1. a-InGaZnO₄, O atom (bonded to 1 In, 1 Ga and 2 Zn at 1.92 to 2.18 Å), melt-quench model no. 8, without defects: HSE06 on r2SCAN geometries (remark: such values missed their lab check; a learned potential made the glass) quadrupole coupling C_Q of ¹⁷O 3.34 MHz